Within rev-vdW-DF2, SnGeO2 [#129] is found to have an average volume per atom of 16.1 Å^3/atom. Within GFN1-xTB (tight binding), GeSi2N4 [Cc] (+1.6% uniaxial strain along [100]) is found to have an average volume per atom of 10.9 Å^3/atom.